First-principles data

At the PBE+rVV10L level, V_Co⁰ (next to 6 Co, 1 Ge and 6 Si) in ordered CoGe0.25Si0.75 (R3) (32-atom cell, from the pure elements) (remark: doubtful: it includes the strain energy of another functional's geometry) shows a ΔEf of 1.5 eV. At the PET-MAD-S 1.6 (machine-learned potential) level, a neutral C vacancy (site 2 of 3) in ZrTa4C5 (R-3m) (40-atom cell, from the pure elements) shows a ΔEf of 1.2 eV.